Calculated properties

crystal	symmetry	method	volume per atom [Å3/atom]
Li2Mg3Cl8	#12	r2SCAN	21.2